{"formula": "bare Si(100), with buckled dimers (p(2×2))", "case": "reaction SiH2Cl2 → SiH2Cl* + Cl* (dissociative adsorption), 1.18 nm² cell", "xc": "r²SCAN+rVV10", "length of the new Si-Si bond in the product [Å]": 2.33, "length of the new Cl-Si bond in the product [Å]": 2.08}